Relaxed structures from a DFT study of an O vacancy near the interface of SiO2 on Si0.75Ge0.25(001) strained to Si

They can include metastable forms and reference structures, such as a clean host or a free molecule. Learned potentials proposed many of the starting structures, and made any amorphous part.

A reaction's end (ClGe20H7O68Si113), relaxed in HSE06:
209
Lattice="10.8886 0 0 0 10.8886 0 0.5327 0.1803 30.2467" pbc="T T T"
O 2.844 8.238 0.153
O 8.337 2.756 0.282
Si 4.453 4.135 0.643
Si 1.691 7.136 0.587
Si 3.967 9.358 0.624
Si 1.322 1.34 0.724
Si 9.191 9.157 0.74
Si 7.276 1.603 0.795
Si 7.493 7.428 0.767
Si 9.439 3.832 0.874
Si 2.853 5.452 1.831
Si 5.611 8.247 1.935
Si 2.854 0.078 1.97
Si 8.329 5.575 1.997
Si 0.129 8.237 1.961
Si 5.707 2.8 2.079
Si 8.329 10.886 2.101
Si 0.068 2.654 2.18
Si 4.23 6.819 3.245
Si 4.231 1.44 3.332
Si 1.53 4.117 3.304
Si 1.495 9.594 3.335
Si 7.011 4.197 3.413
Si 9.724 6.855 3.377
Si 6.879 9.591 3.399
Si 9.638 1.323 3.521
Si 2.894 8.213 4.637
Si 2.892 2.806 4.701
Ge 0.167 5.453 4.747
Ge 5.542 5.495 4.744
Si 8.318 8.233 4.702
Ge 5.531 0.06 4.781
Si 8.332 2.801 4.774
Ge 0.147 10.861 4.834
Ge 1.536 1.443 6.141
Si 4.197 4.127 6.148
Ge 1.557 6.88 6.114
Ge 6.96 6.888 6.134
Si 4.171 9.54 6.125
Ge 6.946 1.456 6.164
Si 9.683 4.104 6.165
Si 9.622 9.525 6.18
Si 8.304 0.044 7.533
Si 0.138 2.771 7.544
Si 5.557 2.805 7.527
Si 2.878 5.494 7.532
Si 8.319 5.472 7.499
Si 5.555 8.24 7.514
Si 11.017 8.197 7.505
Si 2.862 10.915 7.511
Si 4.197 1.429 8.844
Si 9.646 1.419 8.898
Si 1.518 4.118 8.879
Si 6.958 4.129 8.87
Si 9.663 6.838 8.851
Si 4.212 6.883 8.894
Si 1.486 9.558 8.856
Si 6.923 9.583 8.876
Ge 5.532 0.075 10.248
Si 2.887 2.78 10.237
Si 8.308 8.207 10.185
Si 8.3 2.795 10.264
Ge 5.583 5.484 10.26
Ge 11.003 5.456 10.253
Si 2.85 8.255 10.251
Ge 11 10.896 10.263
Ge 1.535 1.408 11.64
Si 9.6 9.513 11.616
Ge 6.904 1.463 11.683
Si 4.221 4.11 11.651
Si 9.639 4.119 11.676
Ge 1.51 6.851 11.652
Ge 6.99 6.879 11.659
Si 4.152 9.635 11.654
Si 5.559 8.296 12.924
Si 11.024 2.754 12.98
Si 2.912 5.474 13.016
Si 10.935 8.163 12.996
Si 8.24 10.864 12.961
Si 5.534 2.83 13.122
Si 8.326 5.484 13.086
Si 2.846 10.962 13.127
Si 9.627 1.334 14.22
Si 1.529 4.088 14.319
Si 4.275 6.947 14.281
Si 1.407 9.491 14.321
Si 6.858 9.576 14.373
Si 4.173 1.499 14.535
Si 6.951 4.178 14.475
Si 9.641 6.857 14.487
Si 8.363 2.688 15.636
Si 2.816 8.164 15.641
Si 10.854 10.784 15.603
Ge 11.105 5.426 15.755
Ge 5.715 5.793 15.792
Si 8.207 8.256 15.766
Si 2.993 3.084 15.887
Ge 5.551 10.954 15.85
O 0.98 0.802 16.501
Si 10.059 3.638 16.923
Si 3.992 4.859 17.022
Si 1.947 6.481 17.027
Si 3.947 9.63 17.048
Si 7.239 1.238 17.086
Si 9.322 9.802 17.05
O 2.319 2.626 17.353
Si 0.799 2.055 17.502
Ge 6.894 7.205 17.455
O 8.311 10.986 17.63
H 3.002 10.543 17.743
H 9.523 4.028 18.237
O 1.135 7.262 18.248
O 6.602 2.17 18.273
O 4.822 4.225 18.316
O 9.972 8.986 18.327
Si 5.286 8.557 18.585
O 0.398 1.483 18.958
Si 6.124 3.542 19
O 9.596 6.42 19.045
Si 10.655 7.674 19
O 7.409 4.548 19.094
Cl 1.484 4.499 19.27
Si 8.005 6.061 19.306
O 5.92 9.791 19.477
O 4.641 7.511 19.691
H 0.766 5.047 20.181
Si 10.913 1.208 20.49
O 5.665 3.167 20.489
O 11.084 8.063 20.512
O 9.303 1.053 20.731
O 7.848 6.347 20.916
O 0.697 10.678 20.907
O 4.713 0.76 21.03
Si 5.616 10.321 20.98
Si 4.506 7.586 21.311
O 0.568 2.422 21.397
O 3.205 2.824 21.42
Si 4.725 2.314 21.472
Si 10.958 9.318 21.519
O 7.037 10.699 21.64
O 3.032 7.024 21.692
O 4.796 9.134 21.737
O 9.378 9.557 21.803
Si 8.601 10.974 21.84
O 5.594 6.684 22.08
Si 1.807 3.116 22.165
O 1.515 4.739 22.153
Si 7.088 6.145 22.342
Si 2.421 5.951 22.747
O 7.056 4.591 22.812
O 5.373 2.51 22.939
O 0.836 9.018 22.896
O 8.83 0.773 23.276
O 3.679 5.215 23.417
O 1.958 2.498 23.641
O 7.762 6.995 23.553
Si 6.338 3.497 23.777
O 1.559 6.715 23.868
Si 0.742 8.068 24.191
H 1.28 2.563 24.315
O 10.104 7.685 24.467
O 7.409 2.576 24.551
Si 8.215 1.19 24.698
O 5.496 4.266 24.925
Si 8.634 7.237 24.899
Si 4.12 5.099 24.953
O 7.265 10.868 25.221
O 4.342 6.588 25.524
O 1.352 8.812 25.466
O 9.477 1.469 25.673
O 2.908 4.366 25.707
O 8.733 5.842 25.731
O 8.033 8.413 25.852
O 5.522 8.899 26.029
Si 6.977 9.6 26.191
H 2.955 10.638 26.152
O 0.851 2.77 26.315
Si 4.647 7.684 26.664
Si 2.213 9.479 26.658
Si 10.256 2.28 26.826
Si 2.127 3.618 26.879
O 9.427 3.635 27.166
Si 9.016 5.212 27.195
O 3.27 8.35 27.198
O 3.173 2.623 27.598
O 5.335 4.192 27.674
O 7.03 10.213 27.699
O 5.462 6.877 27.823
O 1.184 9.98 27.807
O 1.645 4.743 27.916
O 10.238 6.053 27.876
O 10.464 1.235 28.047
O 5.447 1.482 27.973
O 7.661 5.37 28.054
Si 4.63 2.845 28.261
Si 6.083 5.474 28.353
Si 6.215 0.267 28.736
Si 0.595 5.572 28.804
Si 11.103 10.818 28.79
O 9.979 9.822 29.413
O 1.405 6.783 29.504
O 5.143 10.236 29.531
H 7.754 7.349 29.582
O 7.251 0.977 29.739
O 4.481 3.142 29.846
O 10.876 4.564 29.891
H 2.404 2.487 30.019
O 5.841 5.376 29.957
O 1.021 0.422 30.09

A reaction's end (ClGe20H7O68Si113), relaxed in HSE06:
209
Lattice="10.8886 0 0 0 10.8886 0 0.5327 0.1803 30.2467" pbc="T T T"
O 2.865 8.204 0.168
O 8.357 2.724 0.292
Si 4.455 4.119 0.633
Si 1.71 7.107 0.603
Si 3.985 9.327 0.636
Si 1.329 1.299 0.723
Si 9.199 9.124 0.747
Si 7.287 1.574 0.795
Si 7.506 7.393 0.776
Si 9.457 3.797 0.889
Si 2.868 5.423 1.847
Si 5.627 8.211 1.948
Si 2.863 0.042 1.975
Si 8.344 5.54 2.005
Si 0.141 8.206 1.967
Si 5.713 2.774 2.067
Si 8.338 10.854 2.107
Si 0.086 2.615 2.191
Si 4.248 1.405 3.328
Si 1.55 4.078 3.315
Si 4.249 6.782 3.26
Si 1.511 9.554 3.345
Si 7.026 4.157 3.412
Si 9.742 6.818 3.383
Si 6.897 9.554 3.41
Si 9.655 1.282 3.529
Si 2.914 2.764 4.709
Si 2.912 8.173 4.65
Si 8.338 8.194 4.711
Si 8.348 2.761 4.779
Ge 0.183 5.414 4.753
Ge 5.566 5.452 4.752
Ge 0.165 10.819 4.844
Ge 5.545 10.913 4.785
Ge 1.559 1.398 6.148
Ge 1.575 6.835 6.125
Ge 6.984 6.844 6.143
Si 4.192 9.501 6.134
Ge 6.965 1.413 6.169
Si 4.228 4.077 6.154
Si 9.702 4.063 6.171
Si 9.645 9.478 6.191
Si 0.161 2.728 7.548
Si 5.581 2.755 7.545
Si 2.908 5.443 7.528
Si 8.343 5.429 7.512
Si 0.149 8.151 7.524
Si 5.58 8.196 7.52
Si 2.882 10.87 7.524
Si 8.324 10.889 7.535
Si 4.222 1.372 8.864
Si 9.667 1.371 8.898
Si 1.561 4.062 8.876
Si 6.987 4.082 8.883
Si 4.233 6.831 8.89
Si 9.688 6.786 8.873
Si 1.508 9.514 8.873
Si 6.952 9.537 8.883
Ge 11.061 5.402 10.248
Si 8.332 8.167 10.201
Si 2.91 2.72 10.258
Si 8.334 2.744 10.274
Ge 5.6 5.436 10.261
Si 2.878 8.198 10.255
Ge 5.556 10.899 10.267
Ge 11.016 10.855 10.275
Si 9.629 9.47 11.639
Ge 1.552 1.349 11.669
Ge 6.931 1.409 11.687
Si 4.247 4.06 11.659
Si 9.719 4.052 11.662
Ge 1.541 6.805 11.669
Ge 6.991 6.844 11.656
Si 4.178 9.556 11.672
Si 11.062 2.694 13.042
Si 2.946 5.426 13.032
Si 8.402 5.455 12.991
Si 10.972 8.121 13.02
Si 5.565 8.226 12.984
Si 8.257 10.814 12.981
Si 5.557 2.772 13.121
Si 2.847 10.858 13.13
Si 9.661 1.237 14.267
Si 7.086 4.125 14.349
Si 1.585 4.061 14.363
Si 4.31 6.839 14.359
Si 1.448 9.387 14.406
Si 6.886 9.524 14.406
Si 4.169 1.398 14.494
Si 9.639 6.817 14.462
Si 8.402 2.67 15.612
Ge 11.078 5.393 15.736
Ge 5.953 5.714 15.691
Si 10.905 10.71 15.693
Si 2.868 8.057 15.761
Si 8.268 8.236 15.802
Ge 5.544 10.912 15.844
Si 3.043 2.958 15.875
O 1.057 0.859 16.41
Si 10.071 3.627 16.935
Si 4.396 4.54 16.85
Si 7.197 1.279 17.033
H 3.428 5.655 17.009
Si 3.968 9.604 17.097
Si 1.495 6.737 17.175
Si 9.281 9.835 17.152
O 2.344 2.672 17.375
O 8.274 0.171 17.531
Si 0.836 2.064 17.466
Ge 6.918 7.165 17.465
O 0.513 7.878 17.82
H 3.003 10.515 17.765
O 6.697 2.11 18.338
O 4.998 4.121 18.31
H 9.599 4.051 18.262
Si 5.337 8.554 18.618
O 9.465 9.177 18.655
O 0.392 1.403 18.868
Cl 1.929 5.705 18.926
Si 6.268 3.483 19.065
O 7.538 4.498 19.149
Si 10.378 7.901 19.072
O 9.544 6.506 19.157
Si 7.984 6.053 19.369
O 5.973 9.817 19.468
O 4.749 7.527 19.762
Si 10.927 1.286 20.429
O 11.104 8.223 20.479
O 5.78 3.165 20.551
O 9.328 1.148 20.718
O 4.713 0.796 20.982
O 7.758 6.347 20.962
Si 5.66 10.385 20.956
O 0.731 10.812 20.979
O 0.598 2.605 21.147
O 3.239 2.909 21.277
Si 4.558 7.663 21.372
Si 4.731 2.343 21.451
Si 10.986 9.434 21.546
O 7.064 10.813 21.609
O 3.056 7.192 21.734
Si 8.623 0.193 21.835
O 4.879 9.208 21.761
O 9.408 9.669 21.84
O 1.578 4.883 21.879
Si 1.821 3.27 21.957
O 5.569 6.732 22.206
Si 7.051 6.143 22.409
Si 2.4 6.036 22.659
O 7.006 4.585 22.862
O 0.854 9.081 22.914
O 5.289 2.519 22.957
O 8.81 0.897 23.27
O 3.603 5.253 23.383
O 1.89 2.668 23.452
O 7.775 6.978 23.596
Si 6.259 3.494 23.809
O 1.467 6.708 23.786
H 1.162 2.72 24.071
Si 0.733 8.088 24.177
O 10.089 7.761 24.478
O 7.304 2.565 24.611
Si 8.171 1.211 24.71
O 5.403 4.287 24.925
Si 4.03 5.127 24.921
Si 8.649 7.243 24.93
O 7.268 10.834 25.189
O 4.258 6.607 25.516
O 1.393 8.768 25.463
O 9.422 1.484 25.699
O 2.828 4.377 25.673
O 8.795 5.844 25.748
O 8.023 8.392 25.895
O 5.513 8.884 26.013
Si 6.966 9.587 26.185
H 2.935 10.643 26.153
O 0.828 2.741 26.322
Si 4.627 7.681 26.657
Si 2.211 9.474 26.661
Si 10.236 2.269 26.844
Si 2.101 3.602 26.861
O 9.428 3.633 27.203
Si 9.03 5.211 27.219
O 3.278 8.372 27.232
O 3.178 2.622 27.559
O 5.351 4.168 27.666
O 7.016 10.214 27.685
O 5.448 6.854 27.797
O 1.161 9.964 27.794
O 1.639 4.714 27.921
O 10.241 6.046 27.927
O 5.429 1.463 27.989
O 7.658 5.38 28.048
O 10.441 1.212 28.058
Si 4.621 2.836 28.25
Si 6.079 5.462 28.341
Si 6.212 0.253 28.74
Si 0.609 5.546 28.826
Si 11.088 10.794 28.791
O 9.973 9.791 29.42
O 1.432 6.75 29.519
O 5.16 10.209 29.547
H 7.763 7.318 29.592
O 7.26 0.96 29.734
O 4.458 3.143 29.833
O 10.905 4.532 29.918
O 5.835 5.366 29.946
H 2.414 2.439 30.014
O 1.015 0.389 30.091
